DFT results

We ran PET-OMat-S (machine-learned potential) on RhCu3Al6 (P3m1) and found that its lowest optical phonon frequency at Γ (imaginary shown as negative) is 79.99 1/cm.
We ran DFT-HSE06 on Pd$_2$Rb$_3$CsH$_8$ (P$\bar{4}$) (external pressure of 1 GPa) and found that its effective mass of electrons is 0.97 m₀.